- Lu₂Ir₅B₄ [Fmmm, no. 69]: DFT (r2SCAN) ρ 15.16 g cm⁻³, E_compound − E_competing phases 0 meV per atom, energy of cohesion 7.06 eV atom⁻¹, total DOS at the Fermi energy 0.28 per eV per atom